Formula; Case; Functional; Remark; Thermodynamically stable charge state with E_F at the valence band maximum of amorphous InGaZnO4 [e]; Stable charge q with the Fermi energy at the amorphous InGaZnO4 conduction-band edge [e]
H-decorated O vacancy near the interface of amorphous SiO2 on amorphous InGaZnO4 (interface model 2); 0.5 Å into the amorphous InGaZnO4 from interface 1; TASK; "one site in one model; shallow levels aren't counted; the passivant doesn't stay bonded at the defect; includes a wider rearrangement of the stack"; 3; 1